Calculated properties

formula, space group, system, method, result
CaMn0.25Ti0.75O3, Pnma, random alloy, r²SCAN+U, average magnitude of the local Mn spin moment (atomic spheres) 2.57 μ_B
Nb1.5V1.5B4, Immm, statistically disordered mixed crystal, r²SCAN, mixing energy per atom (ΔE_mix) 51.2 meV atom⁻¹; mixing enthalpy interaction parameter 0.478 eV per shared site; D_calc 6.45 g/cm^3; unit-cell volume increase over the Vegard value 1.2 %